First-principles data

With HSE06, we obtain for the (0001) surface of Ni3Au2In2 [R-3m] (20.0 Å film) a D(E) averaged from about 0.2 eV below to about 0.2 eV above EF of 0.359 states/eV per atom.

Calculations on an atomically thin sheet of monoclinic ordered Hf₀.₂₅Zr₀.₅Ti₀.₂₅Te₂ [P2/m, no. 10] (layer number N = 1) with MVS (remark: doubtful) yield a D(E) averaged from about 0.2 eV below to about 0.2 eV above EF of 0.235 states/eV per atom.

With PBEsol, we obtain for the (0 1 0) orthorhombic tungsten molybdenum germanide WMo₂Ge₆ surface [Immm, no. 71] (8.2 Å thick layer) a D(E) averaged from about 0.2 eV below to about 0.2 eV above EF of 0.680 states/eV per atom.

With PBEsol, we obtain for the (1 1 0) face of cubic TiTaW₂ intermetallic [F4̄3m, no. 216] (9.0 Å thick layer) a D(E) averaged from about 0.2 eV below to about 0.2 eV above EF of 1.146 states/eV per atom.

Calculations on the (1 0 0) face of tetragonal Ti₃Ru₄Al intermetallic [I4/mmm, no. 139] (10.7 Å thick layer) with SOGGA yield a D(E) averaged from about 0.2 eV below to about 0.2 eV above EF of 0.614 states/eV per atom.

With BEEF-vdW, we obtain for the (1 1 0) face of orthorhombic TaMo intermetallic [Pmmm, no. 47] (11.7 Å thick layer) a D(E) averaged from about 0.2 eV below to about 0.2 eV above EF of 0.743 states/eV per atom.

Calculations on the (1 0 0) face of tetragonal YPtAu₂ intermetallic [I4/mmm, no. 139] (6.1 Å thick layer) with SOGGA yield a D(E) averaged from about 0.2 eV below to about 0.2 eV above EF of 0.625 states/eV per atom.

Calculations on the (100) surface of ScRhPtIn [I-4m2] (10.7 Å film) with optB88-vdW yield a D(E) averaged from about 0.2 eV below to about 0.2 eV above EF of 0.438 states/eV per atom.

Calculations on the (1 1 0) orthorhombic SnSeTe surface [Pnma, no. 62] (7.8 Å thick layer) with PBEsol yield a D(E) averaged from about 0.2 eV below to about 0.2 eV above EF of 0.399 states/eV per atom.

With r²SCAN+D3(BJ)+SOC, we obtain for the (0 0 1) face of orthorhombic Y₆Ru₅Ag intermetallic [Immm, no. 71] (7.2 Å thick layer) a D(E) averaged from about 0.2 eV below to about 0.2 eV above EF of 1.097 states/eV per atom.

Calculations on the (112̄0) trigonal PtSeTe surface [P3m1, no. 156] (5.9 Å thick layer) with PBEsol yield a D(E) averaged from about 0.2 eV below to about 0.2 eV above EF of 0.365 states/eV per atom.

Calculations on the (001) surface of Y3Co [Pnma] (6.2 Å film) with BEEF-vdW yield a D(E) averaged from about 0.2 eV below to about 0.2 eV above EF of 1.329 states/eV per atom.

Calculations on the (1 0 0) face of tetragonal TiTaCu intermetallic [P4/nmm, no. 129] (6.4 Å thick layer) with PBEsol yield a D(E) averaged from about 0.2 eV below to about 0.2 eV above EF of 1.039 states/eV per atom.

Calculations on orthorhombic silver niobium selenide AgNbSe₃ [Cmcm, no. 63] with r2SCAN yield a D(E) averaged from about 0.2 eV below to about 0.2 eV above EF of 0.069 states/eV per atom.

Calculations on the (0 1 0) monoclinic lanthanum yttrium arsenide LaY₅As₆ surface [C2/m, no. 12] (6.2 Å thick layer) with HISS yield a D(E) averaged from about 0.2 eV below to about 0.2 eV above EF of 0.242 states/eV per atom.

Calculations on the (0 0 1) orthorhombic titanium telluride TiTe surface [Pnma, no. 62] (10.0 Å thick layer) with r2SCAN yield a D(E) averaged from about 0.2 eV below to about 0.2 eV above EF of 0.652 states/eV per atom.

Calculations on the (1 0 0) face of tetragonal Sc₂ZnAl₂ intermetallic [P4/mbm, no. 127] (6.5 Å thick layer) with LDA yield a D(E) averaged from about 0.2 eV below to about 0.2 eV above EF of 1.000 states/eV per atom.

With HSE06, we obtain for a (101) film of NiAu2Zn3 (about 9 Å thick (on the ordered crystal's own axes), with Ag for the outermost Au) a D(E) averaged from about 0.2 eV below to about 0.2 eV above EF of 0.267 states/eV per atom.

With r²SCAN+SOC, we obtain for hexagonal TaAl intermetallic [P6₃/mmc, no. 194] a D(E) averaged from about 0.2 eV below to about 0.2 eV above EF of 0.432 states/eV per atom and a Fermi-surface average of vF of 5.949 10⁵ m/s.

Calculations on rhombohedral BaPdAg₂ intermetallic [R3̄m, no. 166] with LDA yield a D(E) averaged from about 0.2 eV below to about 0.2 eV above EF of 0.384 states/eV per atom and a Fermi-surface average of vF of 6.458 10⁵ m/s.

Calculations on Y3Se2 [R-3c] with r²SCAN-L yield a D(E) averaged from about 0.2 eV below to about 0.2 eV above EF of 0.788 states/eV per atom.

With PBEsol, we obtain for the (1 1 0) face of monoclinic Nb₅V intermetallic [C2/m, no. 12] (12.2 Å thick layer) a D(E) averaged from about 0.2 eV below to about 0.2 eV above EF of 1.323 states/eV per atom.

Calculations on the (1 1 0) tetragonal nickel silver silicide Ni₂AgSi surface [P4/mmm, no. 123] (5.8 Å thick layer) with LDA yield a D(E) averaged from about 0.2 eV below to about 0.2 eV above EF of 0.536 states/eV per atom.

With LDA, we obtain for orthorhombic indium gold antimonide InAu₂Sb [Pmmn, no. 59] a D(E) averaged from about 0.2 eV below to about 0.2 eV above EF of 0.316 states/eV per atom.